DFT results

## Cd3Hg2SeTe4 (space group R3m)
r2SCAN meta-GGA results
atomic volume: 34.1 Å³/atom